Computed values

Formula	Space group	Functional	Formation energy from the elements [eV per atom]
cubic CuZnGe	F-43m	AM05	0.01